[HSE06 (relaxed in HSE06) + transition-state theory with r2SCAN prefactors] interstitial H in non-crystalline In-Ga oxide of metal ratio In:Ga = 1:5, site average (remark: a learned potential made the glass; not checked against measurements; a larger cell would probably lower r2SCAN's barrier at some sites): log10 k_hop(100 °C) in s⁻¹, minimum-Ea transfer of H from a metal cation to a lattice oxygen giving OH, charge state -1 = -1.9